| compound | symmetry | method | remark | energy of mixing from K2NaIrH6 and Ag2NaIrH6 in the Fm-3m structure [meV/atom] |
|---|---|---|---|---|
| KAgNaIrH6 | F-43m | r2SCAN | doubtful: the cell and its end members may not have kept one structure | 12.72 |